Relaxed structures from a DFT study of Ga on Mo's site at the 1/2⟨111⟩ 71° mixed dislocation in Mo (Im-3m)

They can include metastable forms and reference structures, such as a clean host or a free molecule. Learned potentials proposed many of the starting structures, and made any amorphous part.

The defect in the dipole's cell (GaMo608), relaxed in PBEsol with the first 420 atoms held:
609
Lattice="37.2058 0 -0.4518 1.2365 31.0146 0.4354 0 0 8.1315" pbc="T T T"
Mo 36.503 13.11 -0.17
Mo 28.993 4.07 -0.117
Mo 36.82 4.25 -0.085
Mo 21.181 4.267 -0.144
Mo 25.13 6.333 -0.12
Mo 32.86 6.316 -0.112
Mo 17.371 6.608 -0.111
Mo 28.992 8.49 -0.117
Mo 36.648 8.634 -0.127
Mo 21.357 8.67 -0.1
Mo 32.789 10.741 -0.128
Mo 25.204 10.775 -0.101
Mo 28.992 12.929 -0.115
Mo 21.506 13.174 -0.055
Mo 13.905 9.036 0.001
Mo 17.725 11.089 -0.047
Mo 14.124 13.567 0.037
Mo 17.855 15.637 0.018
Mo 10.41 11.468 0.111
Mo 10.399 15.875 0.106
Mo 6.924 9.01 0.228
Mo 6.688 13.537 0.182
Mo 2.95 15.581 0.2
Mo 3.434 6.584 0.337
Mo 3.089 11.046 0.273
Mo 3.693 2.279 0.429
Mo 7.634 4.643 0.438
Mo 38.205 30.953 0.424
Mo 7.77 0.3 0.521
Mo 15.705 0.194 0.643
Mo 11.747 2.535 0.604
Mo 19.779 2.158 0.719
Mo 15.888 4.507 0.737
Mo 11.963 6.821 0.708
Mo 35.222 15.301 0.719
Mo 35.569 2.031 0.842
Mo 31.592 4.093 0.797
Mo 23.794 4.17 0.767
Mo 27.705 6.286 0.785
Mo 35.445 6.386 0.794
Mo 19.969 6.503 0.786
Mo 31.546 8.502 0.784
Mo 23.896 8.584 0.795
Mo 16.336 8.886 0.841
Mo 27.727 10.72 0.792
Mo 35.31 10.815 0.764
Mo 20.198 10.967 0.831
Mo 31.505 12.939 0.774
Mo 23.987 13.062 0.827
Mo 16.582 13.432 0.902
Mo 20.321 15.509 0.894
Mo 5.072 28.987 0.946
Mo 9.275 9.206 1.041
Mo 12.848 11.391 0.952
Mo 9.16 13.642 1.036
Mo 12.898 15.846 0.98
Mo 16.654 17.957 0.961
Mo 9.136 18.08 1.014
Mo 5.331 20.204 1.024
Mo 12.914 20.298 0.997
Mo 16.745 22.435 0.993
Mo 9.094 22.517 1.004
Mo 5.196 24.632 0.994
Mo 12.935 24.733 1.003
Mo 16.847 26.849 1.021
Mo 9.049 26.926 0.991
Mo 12.955 29.146 1.013
Mo 5.542 11.198 1.137
Mo 5.418 15.718 1.07
Mo 1.664 17.777 1.082
Mo 6.079 6.699 1.244
Mo 1.978 8.735 1.219
Mo 1.771 13.242 1.159
Mo 2.253 4.361 1.279
Mo 2.436 0.066 1.365
Mo 6.379 2.417 1.367
Mo 10.411 0.344 1.469
Mo 10.405 4.759 1.465
Mo 18.37 0.067 1.57
Mo 14.434 2.425 1.569
Mo 37.691 15.438 1.589
Mo 26.396 4.1 1.68
Mo 34.199 4.157 1.712
Mo 18.549 4.379 1.656
Mo 30.28 6.28 1.691
Mo 22.553 6.41 1.687
Mo 14.726 6.717 1.691
Mo 26.442 8.519 1.693
Mo 34.1 8.553 1.686
Mo 18.83 8.77 1.719
Mo 30.258 10.707 1.687
Mo 22.694 10.862 1.719
Mo 26.483 12.975 1.71
Mo 34.012 13.005 1.66
Mo 15.277 11.234 1.798
Mo 19.039 13.299 1.776
Mo 19.135 17.845 1.843
Mo 11.562 9.219 1.891
Mo 11.65 13.653 1.893
Mo 7.902 15.827 1.942
Mo 15.384 15.757 1.855
Mo 11.649 18.09 1.903
Mo 15.437 20.244 1.889
Mo 7.852 20.278 1.916
Mo 3.993 22.384 1.915
Mo 11.648 22.529 1.905
Mo 7.78 24.703 1.9
Mo 15.511 24.686 1.909
Mo 3.821 26.769 1.873
Mo 11.648 26.949 1.905
Mo 7.714 29.086 1.871
Mo 15.577 29.082 1.937
Mo 7.973 11.368 1.982
Mo 4.231 13.387 2.03
Mo 4.138 17.908 1.959
Mo 0.83 6.478 2.149
Mo 4.482 8.855 2.097
Mo 0.609 10.919 2.105
Mo 1.02 2.149 2.216
Mo 4.919 4.491 2.198
Mo 8.834 6.815 2.218
Mo 5.109 0.192 2.293
Mo 9.07 2.532 2.331
Mo 13.05 0.301 2.416
Mo 17.114 2.289 2.507
Mo 13.177 4.653 2.495
Mo 36.503 13.11 2.54
Mo 28.993 4.07 2.593
Mo 36.82 4.25 2.625
Mo 21.181 4.267 2.567
Mo 25.13 6.333 2.59
Mo 32.86 6.316 2.599
Mo 17.371 6.608 2.6
Mo 28.992 8.49 2.594
Mo 36.648 8.634 2.584
Mo 21.357 8.67 2.61
Mo 32.789 10.741 2.583
Mo 25.204 10.775 2.61
Mo 28.992 12.929 2.596
Mo 13.905 9.036 2.712
Mo 17.725 11.089 2.663
Mo 21.506 13.174 2.656
Mo 14.124 13.567 2.748
Mo 17.855 15.637 2.729
Mo 2.414 28.87 2.735
Mo 10.41 11.467 2.822
Mo 10.399 15.875 2.816
Mo 6.629 18.014 2.839
Mo 14.158 18.044 2.789
Mo 2.826 20.1 2.846
Mo 17.947 20.157 2.78
Mo 10.383 20.311 2.812
Mo 6.541 22.465 2.813
Mo 14.199 22.5 2.805
Mo 2.604 24.541 2.802
Mo 10.36 24.739 2.807
Mo 6.441 26.862 2.786
Mo 14.244 26.919 2.819
Mo 10.339 29.147 2.796
Mo 6.924 9.01 2.939
Mo 6.688 13.537 2.893
Mo 2.95 15.581 2.911
Mo 18.212 28.98 2.86
Mo 3.434 6.584 3.047
Mo 3.089 11.046 2.983
Mo 3.693 2.279 3.139
Mo 7.634 4.643 3.148
Mo 38.205 30.953 3.135
Mo 7.77 0.3 3.232
Mo 11.747 2.535 3.315
Mo 15.705 0.194 3.353
Mo 19.779 2.158 3.43
Mo 15.888 4.507 3.448
Mo 11.963 6.821 3.419
Mo 35.222 15.301 3.429
Mo 31.592 4.093 3.508
Mo 23.794 4.17 3.477
Mo 27.705 6.286 3.495
Mo 35.445 6.386 3.505
Mo 19.969 6.503 3.497
Mo 31.546 8.502 3.495
Mo 23.896 8.584 3.505
Mo 27.727 10.72 3.502
Mo 35.31 10.815 3.475
Mo 20.198 10.967 3.542
Mo 31.505 12.939 3.485
Mo 23.987 13.062 3.537
Mo 35.569 2.031 3.553
Mo 16.336 8.886 3.552
Mo 16.582 13.432 3.612
Mo 20.321 15.509 3.605
Mo 12.848 11.391 3.662
Mo 9.16 13.642 3.746
Mo 12.898 15.846 3.691
Mo 16.654 17.957 3.672
Mo 9.136 18.08 3.725
Mo 5.331 20.204 3.735
Mo 12.914 20.298 3.707
Mo 16.745 22.435 3.704
Mo 9.094 22.517 3.714
Mo 5.196 24.632 3.704
Mo 12.935 24.733 3.714
Mo 16.847 26.849 3.732
Mo 9.049 26.926 3.701
Mo 5.072 28.987 3.657
Mo 12.955 29.146 3.724
Mo 9.274 9.205 3.752
Mo 5.542 11.198 3.848
Mo 5.418 15.718 3.78
Mo 1.664 17.777 3.792
Mo 1.978 8.735 3.929
Mo 1.771 13.242 3.869
Mo 2.253 4.361 3.99
Mo 6.079 6.699 3.954
Mo 2.436 0.066 4.075
Mo 6.379 2.417 4.078
Mo 10.411 0.344 4.179
Mo 10.405 4.759 4.176
Mo 18.37 0.067 4.28
Mo 14.434 2.425 4.279
Mo 37.691 15.438 4.299
Mo 26.396 4.1 4.39
Mo 34.199 4.157 4.423
Mo 18.549 4.379 4.367
Mo 30.28 6.28 4.402
Mo 22.553 6.41 4.398
Mo 14.726 6.717 4.402
Mo 26.442 8.519 4.404
Mo 34.1 8.553 4.396
Mo 18.83 8.77 4.429
Mo 30.258 10.707 4.397
Mo 22.694 10.862 4.429
Mo 26.483 12.975 4.42
Mo 34.012 13.005 4.37
Mo 15.277 11.234 4.509
Mo 19.039 13.299 4.487
Mo 11.562 9.219 4.602
Mo 11.65 13.653 4.603
Mo 15.384 15.757 4.565
Mo 19.135 17.845 4.553
Mo 11.649 18.09 4.613
Mo 15.437 20.244 4.6
Mo 7.852 20.278 4.627
Mo 3.993 22.384 4.626
Mo 11.648 22.529 4.616
Mo 7.78 24.703 4.61
Mo 15.511 24.686 4.619
Mo 3.821 26.769 4.584
Mo 11.648 26.949 4.616
Mo 7.714 29.086 4.581
Mo 15.577 29.082 4.647
Mo 7.973 11.368 4.693
Mo 4.231 13.387 4.741
Mo 7.902 15.827 4.653
Mo 4.138 17.908 4.669
Mo 4.482 8.855 4.808
Mo 0.609 10.919 4.816
Mo 1.02 2.149 4.926
Mo 4.919 4.491 4.909
Mo 0.83 6.478 4.86
Mo 8.834 6.815 4.928
Mo 5.109 0.192 5.004
Mo 9.07 2.532 5.041
Mo 13.05 0.301 5.126
Mo 17.114 2.289 5.218
Mo 13.177 4.653 5.205
Mo 28.993 4.07 5.304
Mo 36.82 4.25 5.336
Mo 21.181 4.267 5.277
Mo 25.13 6.333 5.301
Mo 32.86 6.316 5.309
Mo 17.371 6.608 5.31
Mo 28.992 8.49 5.304
Mo 36.648 8.634 5.294
Mo 21.357 8.67 5.321
Mo 32.788 10.741 5.293
Mo 25.204 10.775 5.32
Mo 28.992 12.929 5.307
Mo 36.503 13.11 5.251
Mo 13.905 9.036 5.422
Mo 17.725 11.089 5.374
Mo 21.506 13.174 5.366
Mo 17.855 15.637 5.439
Mo 2.414 28.87 5.445
Mo 10.41 11.467 5.532
Mo 14.124 13.567 5.459
Mo 10.399 15.875 5.527
Mo 14.158 18.044 5.5
Mo 17.947 20.157 5.49
Mo 10.383 20.311 5.522
Mo 6.541 22.465 5.524
Mo 14.199 22.5 5.516
Mo 2.604 24.541 5.512
Mo 10.36 24.739 5.518
Mo 6.441 26.862 5.497
Mo 14.244 26.919 5.529
Mo 10.339 29.147 5.507
Mo 6.924 9.01 5.649
Mo 6.688 13.537 5.603
Mo 2.95 15.581 5.621
Mo 6.629 18.014 5.55
Mo 2.826 20.1 5.556
Mo 18.212 28.98 5.57
Mo 3.089 11.046 5.694
Mo 3.693 2.279 5.85
Mo 3.434 6.584 5.758
Mo 38.205 30.953 5.845
Mo 7.77 0.3 5.942
Mo 7.634 4.642 5.859
Mo 11.747 2.535 6.025
Mo 15.705 0.194 6.064
Mo 19.779 2.158 6.14
Mo 11.963 6.821 6.129
Mo 35.222 15.301 6.14
Mo 31.592 4.093 6.218
Mo 23.794 4.17 6.188
Mo 15.888 4.507 6.158
Mo 27.705 6.286 6.206
Mo 35.445 6.386 6.215
Mo 19.969 6.503 6.207
Mo 31.546 8.502 6.205
Mo 23.896 8.584 6.216
Mo 27.727 10.72 6.213
Mo 35.31 10.815 6.185
Mo 31.505 12.939 6.195
Mo 23.987 13.062 6.248
Mo 35.569 2.031 6.263
Mo 16.336 8.886 6.262
Mo 20.198 10.967 6.252
Mo 16.582 13.432 6.323
Mo 20.321 15.509 6.315
Mo 12.848 11.39 6.373
Mo 12.898 15.846 6.401
Mo 16.654 17.957 6.382
Mo 9.136 18.08 6.435
Mo 5.331 20.204 6.445
Mo 12.914 20.298 6.418
Mo 16.745 22.435 6.415
Mo 9.094 22.517 6.425
Mo 5.196 24.632 6.415
Mo 12.935 24.733 6.424
Mo 16.847 26.849 6.442
Mo 9.049 26.926 6.412
Mo 5.072 28.987 6.367
Mo 12.955 29.146 6.434
Mo 9.274 9.206 6.463
Mo 9.16 13.642 6.457
Mo 5.418 15.718 6.491
Mo 1.664 17.777 6.503
Mo 1.978 8.735 6.64
Mo 5.542 11.198 6.558
Mo 1.771 13.242 6.58
Mo 2.253 4.361 6.7
Mo 6.079 6.699 6.665
Mo 2.436 0.066 6.786
Mo 6.379 2.417 6.789
Mo 10.411 0.344 6.89
Mo 10.405 4.758 6.887
Mo 18.37 0.067 6.991
Mo 14.434 2.425 6.99
Mo 37.691 15.438 7.009
Mo 26.396 4.1 7.101
Mo 34.199 4.157 7.134
Mo 18.549 4.379 7.078
Mo 30.28 6.28 7.113
Mo 22.553 6.41 7.109
Mo 14.726 6.717 7.113
Mo 26.442 8.519 7.115
Mo 34.1 8.553 7.107
Mo 18.83 8.77 7.14
Mo 30.258 10.707 7.108
Mo 22.694 10.862 7.14
Mo 26.483 12.975 7.131
Mo 34.012 13.005 7.081
Mo 15.277 11.234 7.22
Mo 19.039 13.299 7.198
Mo 11.562 9.219 7.313
Mo 11.65 13.653 7.314
Mo 15.384 15.757 7.276
Mo 19.135 17.845 7.264
Mo 11.649 18.09 7.324
Mo 15.437 20.244 7.311
Mo 7.852 20.278 7.338
Mo 3.993 22.384 7.337
Mo 11.648 22.529 7.327
Mo 7.78 24.703 7.321
Mo 15.511 24.686 7.33
Mo 3.821 26.769 7.295
Mo 11.648 26.949 7.327
Mo 7.714 29.086 7.292
Mo 7.973 11.368 7.404
Mo 7.902 15.827 7.364
Mo 4.138 17.908 7.38
Mo 15.577 29.082 7.358
Mo 4.482 8.855 7.519
Mo 0.609 10.919 7.527
Mo 4.231 13.387 7.452
Mo 1.02 2.149 7.637
Mo 4.919 4.491 7.62
Mo 0.83 6.478 7.571
Mo 8.834 6.815 7.639
Mo 5.109 0.192 7.715
Mo 13.05 0.301 7.837
Mo 9.07 2.532 7.752
Mo 17.114 2.289 7.929
Mo 13.177 4.653 7.916
Mo 14.158 18.044 8.211
Mo 17.947 20.157 8.201
Mo 10.383 20.311 8.233
Mo 6.541 22.465 8.235
Mo 14.199 22.5 8.227
Mo 2.604 24.541 8.223
Mo 10.36 24.739 8.229
Mo 6.441 26.862 8.208
Mo 14.244 26.919 8.24
Mo 2.414 28.87 8.156
Mo 10.339 29.147 8.218
Mo 6.629 18.014 8.261
Mo 2.826 20.1 8.267
Mo 18.212 28.98 8.281
Mo 32.737 15.196 -0.156
Mo 25.065 1.934 -0.145
Mo 32.928 1.936 -0.08
Mo 25.258 15.261 -0.069
Mo 21.601 17.716 0.01
Mo 25.354 19.768 -0.018
Mo 21.804 22.247 0.068
Mo 25.887 24.28 0.1
Mo 22.096 26.638 0.137
Mo 26.216 28.58 0.23
Mo 22.275 30.949 0.222
Mo 30.297 26.3 0.318
Mo 30.232 30.67 0.329
Mo 34.267 28.607 0.426
Mo 34.58 24.319 0.543
Mo 35.095 19.823 0.647
Mo 31.477 17.386 0.747
Mo 31.367 21.803 0.722
Mo 27.685 1.871 0.779
Mo 27.744 15.174 0.805
Mo 27.794 19.643 0.823
Mo 24.059 17.582 0.884
Mo 24.285 22.117 0.94
Mo 20.439 20.05 0.956
Mo 1.457 22.283 1.021
Mo 20.673 24.517 1.002
Mo 1.185 26.658 0.961
Ga 28.747 24.216 1.137
Mo 24.756 26.503 1.059
Mo 20.864 28.86 1.072
Mo 28.901 28.479 1.202
Mo 24.94 30.818 1.153
Mo 32.872 30.72 1.271
Mo 33.028 26.386 1.361
Mo 36.951 28.743 1.361
Mo 37.551 19.972 1.514
Mo 33.714 22.01 1.549
Mo 37.21 24.436 1.452
Mo 22.429 2.038 1.642
Mo 33.949 17.486 1.602
Mo 30.301 1.872 1.705
Mo 30.241 15.148 1.68
Mo 26.518 17.454 1.745
Mo 30.219 19.575 1.67
Mo 22.786 15.379 1.768
Mo 22.911 19.923 1.832
Mo 26.705 21.967 1.77
Mo 19.282 22.349 1.889
Mo 23.261 24.405 1.906
Mo 19.461 26.753 1.933
Mo 23.534 28.724 1.998
Mo 27.452 26.382 2.063
Mo 27.594 30.709 2.091
Mo 31.584 28.493 2.184
Mo 35.534 30.829 2.208
Mo 31.86 24.202 2.296
Mo 35.73 26.532 2.303
Mo 36.158 22.164 2.398
Mo 36.409 17.632 2.468
Mo 32.663 19.653 2.51
Mo 25.065 1.934 2.565
Mo 32.926 1.934 2.63
Mo 32.737 15.197 2.554
Mo 25.259 15.262 2.642
Mo 28.991 17.373 2.598
Mo 29.069 21.883 2.566
Mo 21.601 17.717 2.721
Mo 25.363 19.787 2.691
Mo 21.804 22.247 2.78
Mo 25.915 24.293 2.814
Mo 18.089 24.609 2.812
Mo 22.095 26.638 2.847
Mo 26.209 28.59 2.945
Mo 22.273 30.951 2.932
Mo 30.248 26.256 3.042
Mo 30.232 30.672 3.04
Mo 34.267 28.608 3.138
Mo 34.566 24.323 3.252
Mo 35.094 19.822 3.358
Mo 31.357 21.821 3.442
Mo 27.685 1.87 3.49
Mo 27.744 15.175 3.515
Mo 31.478 17.384 3.457
Mo 27.794 19.633 3.535
Mo 24.058 17.581 3.593
Mo 20.44 20.05 3.666
Mo 24.29 22.123 3.657
Mo 1.457 22.283 3.731
Mo 20.67 24.517 3.714
Mo 1.185 26.658 3.672
Mo 24.757 26.499 3.773
Mo 20.866 28.859 3.783
Mo 28.682 24.212 3.855
Mo 28.902 28.477 3.915
Mo 24.939 30.821 3.866
Mo 32.874 30.723 3.984
Mo 33.025 26.385 4.073
Mo 36.951 28.741 4.073
Mo 37.55 19.973 4.225
Mo 37.21 24.434 4.162
Mo 33.95 17.485 4.313
Mo 33.711 22.012 4.259
Mo 30.3 1.875 4.414
Mo 22.431 2.034 4.352
Mo 30.241 15.148 4.39
Mo 30.223 19.571 4.37
Mo 22.786 15.38 4.478
Mo 26.517 17.453 4.454
Mo 22.912 19.924 4.54
Mo 26.718 21.972 4.477
Mo 19.281 22.348 4.599
Mo 23.272 24.406 4.61
Mo 19.46 26.753 4.643
Mo 23.534 28.726 4.708
Mo 27.467 26.359 4.754
Mo 27.593 30.709 4.802
Mo 31.572 28.478 4.887
Mo 35.537 30.83 4.918
Mo 31.845 24.203 4.995
Mo 35.727 26.53 5.011
Mo 36.158 22.164 5.108
Mo 36.409 17.632 5.178
Mo 32.66 19.658 5.221
Mo 25.066 1.935 5.277
Mo 32.925 1.933 5.342
Mo 32.738 15.195 5.265
Mo 28.993 17.369 5.31
Mo 29.059 21.782 5.295
Mo 25.257 15.259 5.352
Mo 21.6 17.717 5.431
Mo 25.36 19.775 5.4
Mo 21.801 22.249 5.49
Mo 25.913 24.29 5.534
Mo 18.088 24.61 5.523
Mo 22.097 26.635 5.559
Mo 22.272 30.95 5.644
Mo 26.224 28.567 5.662
Mo 30.258 26.255 5.759
Mo 34.265 28.609 5.85
Mo 30.234 30.669 5.752
Mo 34.569 24.32 5.968
Mo 35.095 19.821 6.068
Mo 27.686 1.87 6.2
Mo 27.743 15.175 6.225
Mo 31.478 17.384 6.167
Mo 27.79 19.628 6.249
Mo 31.352 21.832 6.158
Mo 24.058 17.579 6.303
Mo 20.44 20.05 6.376
Mo 24.289 22.12 6.358
Mo 1.458 22.282 6.442
Mo 20.669 24.516 6.424
Mo 1.186 26.658 6.383
Mo 28.706 24.174 6.513
Mo 24.758 26.503 6.481
Mo 20.864 28.859 6.493
Mo 28.897 28.479 6.62
Mo 24.941 30.818 6.574
Mo 32.876 30.726 6.689
Mo 33.027 26.379 6.778
Mo 36.951 28.742 6.782
Mo 37.55 19.973 6.935
Mo 37.211 24.435 6.871
Mo 33.95 17.485 7.024
Mo 33.715 22.01 6.967
Mo 30.301 1.873 7.127
Mo 22.43 2.036 7.063
Mo 30.241 15.148 7.102
Mo 30.222 19.561 7.088
Mo 22.785 15.379 7.19
Mo 26.518 17.45 7.166
Mo 26.701 21.954 7.181
Mo 22.91 19.921 7.251
Mo 19.282 22.349 7.31
Mo 23.275 24.408 7.327
Mo 19.46 26.753 7.354
Mo 23.534 28.725 7.418
Mo 27.506 26.311 7.482
Mo 27.594 30.709 7.513
Mo 31.58 28.487 7.603
Mo 35.536 30.83 7.63
Mo 31.844 24.201 7.718
Mo 35.73 26.532 7.723
Mo 36.16 22.162 7.819
Mo 36.409 17.632 7.889
Mo 32.66 19.659 7.93
Mo 28.991 17.371 8.022
Mo 29.042 21.856 8.014
Mo 18.087 24.61 8.234
